DFT results

According to r2SCAN meta-GGA, a neutral Mg vacancy in Mg3Y3PtCuZn (P3) (27-atom cell) has a mean outward shift of the defect site's first shell of neighbours of -0.007 Å and a largest shift of a host atom of 0.151 Å.
At the r2SCAN meta-GGA level, a neutral Sn vacancy (site 1 of 3) in Rh6BSn4 (P63/mmc) (44-atom cell) shows a mean outward shift of the defect site's first shell of neighbours of 0.049 Å and a largest shift of a host atom of 0.143 Å.